When the reaction HCOOH* → HCO* + OH* on Ru(0001) precovered with 2.9 tmm per nm² (1.02 nm² cell, tmm: trimethylenemethane) is calculated with r2SCAN+rVV10//rev-vdW-DF2 (remark: the same calculation in rev-vdW-DF2 missed its lab check on clean surfaces' barriers; an adsorbed state may be short-lived), the reverse activation barrier from the separately adsorbed products is 0.51 eV.
We ran rev-vdW-DF2 on a bilayer of GaSe-type GaInS2 (S-In-Ga-S from the bottom) on ZrS2 in AbC AccA stacking (sites lettered from the bottom, anions in capitals, strained to a common lattice) (remark: not checked against measurements) and found that its interlayer distance between facing atomic planes is 2.966 Å, its potential step (top vacuum minus bottom vacuum) is 371.1 mV, its interlayer shear phonon frequency with the layers treated as rigid is 17.2 cm-1 and its rigid-layer LBM frequency is 35.4 cm-1.